Simulation summary

- Dy1 Ni4 Sc1 in F4̄3m: r2SCAN meta-GGA formation energy from the elements -0.45 eV/atom
- Li1 P9 Si1 Zn5 in Pnma: r2SCAN meta-GGA formation energy from the elements -0.32 eV/atom
- Ge2 Ru1 Th1 in Cmcm: r2SCAN meta-GGA formation energy from the elements -0.70 eV/atom
- Cl1 Se1 Ti1 in P2₁/m: r2SCAN+rVV10 formation energy from the elements -1.62 eV/atom
- Cs1 Ir1 Si1 in P4/nmm: DFT (PBE) formation energy from the elements -0.40 eV/atom
- Al2 Ba4 O11 Zr2 in P6₃/mmc: r2SCAN meta-GGA formation energy from the elements -3.39 eV/atom
- BaSc4Au3Ge in P4/nmm: r2SCAN meta-GGA formation energy from the elements -0.80 eV/atom
- Os2 Si2 Tb1 in I4/mmm: r2SCAN meta-GGA formation energy from the elements -0.80 eV/atom
- marcasite-type ruthenium diarsenide in Pnnm: r2SCAN+rVV10 formation energy from the elements -0.47 eV/atom
- Ba2ZnAsN in P21/m: r2SCAN meta-GGA formation energy from the elements -0.94 eV/atom
- Al2 Ge2 La1 in P3̄m1: DFT (PBE) formation energy from the elements -0.47 eV/atom
- Ba3CaTb8Pd4O20 in I4: r2SCAN meta-GGA formation energy from the elements -2.96 eV/atom
- KHgF3 in R3m: r2SCAN meta-GGA formation energy from the elements -2.15 eV/atom
- H5 K3 Mg1 in P4/mmm: r2SCAN meta-GGA formation energy from the elements -0.34 eV/atom
- B6 Ta2 V1 in P6/mmm: r2SCAN meta-GGA formation energy from the elements -0.72 eV/atom
- Ba5Nb2O10 in C2: r2SCAN meta-GGA formation energy from the elements -3.09 eV/atom
- K2Si4O9 in P-3: r2SCAN meta-GGA formation energy from the elements -2.84 eV/atom; vs observed: K2Si4O9 (triclinic, P-1): formation enthalpy -4315.8 kJ/mol (298 K)
- TbTh2Al6 in P6/mmm: r2SCAN meta-GGA formation energy from the elements -0.50 eV/atom
- Cs1 Mo1 O6 Te1 in C2: r2SCAN meta-GGA formation energy from the elements -1.77 eV/atom
- Cu1 Ge3 V4 in I4/mcm: DFT-LDA formation energy from the elements -0.33 eV/atom
- I1 Rh1 Te1 in P3m1: r2SCAN+rVV10 formation energy from the elements -0.40 eV/atom
- ScIrBi in F-43m: DFT (PBE) formation energy from the elements -0.59 eV/atom
- Ba2PdF6 in Cmce: r2SCAN+rVV10 formation energy from the elements -3.30 eV/atom
- As2 Cs1 Li1 Ru2 in P4mm: r2SCAN+rVV10 formation energy from the elements -0.47 eV/atom